Simulation summary

Crystal  Symmetry  Case  Method  Result
TiCr6Ge6  P6/mmm  -  GGA-PBE  magnetic moment per atom 0.00 Bohr magnetons per atom
NaLiBi2O6  R3  -  r²SCAN  computed energy band gap 0.88 eV
BaCaMg4P4  P2/m  +1% biaxial strain in the (100) plane  r²SCAN  me* 0.39 m₀
B2 Ga2 N3 Sb1  Pmm2, no. 25  under an applied pressure of 2 GPa  rev-vdW-DF2  mean atomic volume 13.7 Å^3/atom